{"formula": "a-In-Ga-Zn-O (In:Ga:Zn = 5:1:6) containing an O_i defect", "case": "mean over sites", "xc": "HISS", "remark": "a learned potential made the glass; not checked against measurements; it may sooner change its charge at some sites; a lower hop is often missed", "lowest single-hop barrier (charge -2, the spare oxide ion moves on) [eV]": 0.82}
{"formula": "isolated Sb atom on pristine Pnma-NiSi(010) (b < a, c)", "xc": "r2SCAN+rVV10", "remark": "this method missed its lab check on barriers; probably depends on the cell's size; the thin slab distorts; the surface is metastable, as it has a lower form", "activation energy for adatom hopping along the easiest direction [eV]": 0.529, "activation energy for surface diffusion by hopping, second-lowest-barrier direction [eV]": 0.774}
{"formula": "C (carbon)", "sg": "Fd-3m", "case": "cleavage on the (310) plane, a cut that shares one atomic plane's atoms between the two sides", "xc": "HSE06 on r2SCAN geometries", "remark": "not checked against measurements", "ideal work of separation to form two surfaces relaxed with (1×1) periodicity [J/m^2]": 12.41}
{"formula": "zinc-blende gallium antimonide", "case": "substitutional chromium on the gallium site (Cr_Ga), net spin 3 μB at charge 0 and 4 μB at charge -1", "xc": "HISS", "remark": "may be a broken-symmetry spin state; such values missed their lab check", "vertical photoluminescence energy for electron capture at charge 0 [eV]": 0.82, "vertical photoionization energy for hole emission from charge state 0 [eV]": 0.26}
{"formula": "amorphous indium zinc oxide with an atomic In:Zn ratio of 1:2", "case": "O atom (neighbours Zn at 1.92 Å (which has 4 O), Zn at 1.97 Å (4 O), Zn at 1.99 Å (4 O), In at 2.22 Å (6 O); 3.55 Å from the defect) at an O vacancy (charge 0; the missing O was bonded to 4 Zn; nearest metals Zn at 1.6 Å, Zn at 1.7 Å, Zn at 1.8 Å, Zn at 2.4 Å and Zn at 3.4 Å), 1 eV broadening, energy scale calibrated to ZnO's measured peak", "xc": "r2SCAN with a full core hole", "remark": "not checked against measurements; a learned potential made the glass", "X-ray absorption cross-section σ at O K-edge peak 1 of 2 [Mb]": 0.98, "O K-edge absorption cross section at the 2nd of 2 peaks [Mb]": 0.88}
{"formula": "hexagonal boron nitride", "case": "pair made of substitutional silicon on the boron site and a nitrogen monovacancy (Si_B–V_N), at the measured lattice, charge +1, spin 1/2, about C2 symmetry, nucleus: B with 3 N at 1.43 to 1.44 Å, 2.45 Å from the atom with the most spin, mean of 2 alike", "xc": "HSE", "e²qQ/h for ¹¹B [MHz]": 3.72, "asymmetry parameter η": 0.18, "net spin within the atom's Voronoi cell [electrons]": 0.012, "s-orbital spin population in the atom's PAW sphere [electrons]": 0.003, "p contribution to the site's PAW-sphere spin magnetisation [electrons]": 0.009}
{"formula": "HfZrO4 (HZO)", "sg": "Pc", "case": "substitutional gold on the hafnium site (Au_Hf), net spin 0 μB at charge -1 and 1 μB at charge -2", "xc": "HISS", "remark": "this method missed its lab check", "(−/2−) double acceptor level above the valence band [eV]": 3.50, "(−/2−) double acceptor level below the conduction band [eV]": 2.99}
{"formula": "In2O3:Mo (Ia-3, [Mo] = 4.8×10²⁰ cm⁻³, 1.56% of In sites)", "case": "periodic array of neutral dopants, site beside 6 O, at the undoped r2SCAN lattice, site symmetry -3, no spin-orbit coupling", "xc": "TASK on r2SCAN geometries", "remark": "not checked against measurements; another form is close in energy, and other methods may prefer it; dopant states pin the Fermi level, so the carrier count is an estimate", "spin magnetic moment per dopant atom [μ_B]": 2.93, "magnetic moment of the molybdenum atom [μ_B]": 2.54, "spin moment on the atoms adjacent to Mo [μ_B]": -0.11}